compound; space group; system; functional; remark; result
ruthenium interstitial in hydrogenated SiCN glass, 39 at.% hydrogen; -; net charge -1, mean of per-cell minimum-energy sites; r²SCAN; the glass is a bond-switching model; "net Bader charge of Ru -0.34 e; spin moment of the whole cell (N↑ − N↓) 1 μ_B"
the reaction CH3N* → CH3* + N* on Si-terminated ZrSi2(021) (axes c < a < b); -; -; r2SCAN+rVV10//rev-vdW-DF2; the same calculation in rev-vdW-DF2 missed its lab check; reaction barrier measured from the adsorbed reactant 2.21 eV
adsorbed HBr on a bare β-Ga2O3 (010) surface; -; molecularly adsorbed at 0.73 per nm²; RPBE-D3//r2SCAN+rVV10; "not checked against measurements; the surface is metastable, as it has a lower form; at best metastable, as a reacted form is lower in r2SCAN+rVV10"; adsorption energy, negative when adsorption is favourable -0.54 eV
process CF3CO(g) + e⁻ → CF3C(g) + O⁺(g) + 2e⁻; -; parent molecule: trifluoroacetyl radical; PBE0-D3(BJ)//ωB97X-D3(BJ); not checked against measurements; reaction threshold energy from thermochemistry at 0 K 21.95 eV
amorphous SiO2 surface with an OH density of 4.1 nm⁻²; -; "reaction O-H* + MoO2Cl2 → O-MoO2Cl* + HCl at a full inhibitor layer of methanesulfonic acid (bound by MeSO3H + OH* → CH3SO3* + H2O; 3.4 per nm²), A = 1.45 nm² per cell"; r2SCAN+rVV10; "one patch of a glass that a learned potential made; the slab has a lower form"; "Bader charge on the reacting O atom in the transition state -1.43 e; Bader charge on the reacting H atom in the transition state 0.49 e; Bader charge on the reacting Mo atom in the transition state 2.53 e; Bader charge on the reacting Cl atom in the transition state -0.47 e"
the gas-phase dissociation AlH2(NMe3)⁺ → AlH2⁺ + NMe3; -; -; ωB97M-V//ωB97X-D3(BJ); not checked against measurements; reaction energy for dissociation at 0 K 3.03 eV
gas-phase ion-pair formation e⁻ + GeH2Me → GeHMe⁺ + H⁻ + e⁻; -; -; CCSD(T)//ωB97X-D3(BJ); not checked against measurements; reaction threshold energy from thermochemistry at 0 K 10.12 eV
perfect crystal of CsCl-type IrAl; -; 0 K tensile loading normal to (111), laterally clamped and unsheared, slip excluded by the minimal cell, tension-positive convention; r²SCAN; -; "normal traction at 0% strain 0.1 GPa; normal traction at 3% strain 11.5 GPa; normal traction at 6% strain 19.7 GPa; normal traction at 9% strain 25.5 GPa; normal traction at 12% strain 29.7 GPa; normal traction at 15% strain 32.8 GPa"
otherwise clean silicon(001)-2×1, strained by +3.0% in-plane; -; "reaction SiH2Cl* → SiHCl* + H* (decomposition of an adsorbed fragment; the group's H moves to a surface Si atom that is three or more bonds from its site, and its Si atom bonds to a surface Si atom that is two bonds from its site) at the two atoms of one dimer (Si-SiH2Cl and Si-Cl), A = 2.51 nm² per surface cell"; r2SCAN+rVV10; "not checked against measurements; a bare dimer is flat rather than buckled in some state; on this stretched face a flat dimer may be lower"; "ΔrE -0.93 eV; reaction energy to the product, at the best site found -1.00 eV"
zinc-blende Si0.5Ge0.5; F-43m; V_Ge defect, an ordered alloy, charge -1, spin 1/2, about Cs symmetry, nucleus: Ge with 4 Si at 2.40 to 2.46 Å, 2.46 Å from the atom with the most spin; PBEsol on HSE06 geometries; "a lower, rearranged state exists; the state is in doubt; the ground state is unsure"; local spin population from Voronoi analysis 0.047 electrons
amorphous TiO2 with 4.1 OH per nm²; -; TiCl4 adsorbed, 1.46 nm² cell; transition-state theory on rev-vdW-DF2//r2SCAN+rVV10; "not checked against measurements; one patch of a glass that a learned potential made; the adsorbed molecule has a nearly broken bond"; "Arrhenius activation energy for molecular desorption (250 °C) 1.11 eV; log10(k_des/s⁻¹) for molecular desorption at 150 °C 4.4; log10(k_des/s⁻¹) for molecular desorption at 250 °C 7.0; log10(k_des/s⁻¹) for molecular desorption at 350 °C 8.7; log10(k_des/s⁻¹) for molecular desorption at 450 °C 9.9"
ordinary germanium-germanium bond near the boundary between nitridated GeO2 and the Ge(001) surface; -; 1.1 Å into the Ge from interface 2, total charge 0, reaction: among the atoms of Ge-Ge + H2O, a step that breaks Ge-Ge and O-H and forms Ge-H and Ge-H; RPBE + transition-state theory with a kT/h prefactor; "one path at one site in one model; a more direct path may be much lower; not checked against measurements"; "log10(kf/s⁻¹) with zero-point energy correction at 125 °C -10.5; log10(kf/s⁻¹) with zero-point energy correction at 400 °C -0.7; base-10 logarithm of the reverse rate constant (s⁻¹) including zero-point energy at 125 °C 0.1; base-10 logarithm of the reverse rate constant (s⁻¹) including zero-point energy at 400 °C 5.6"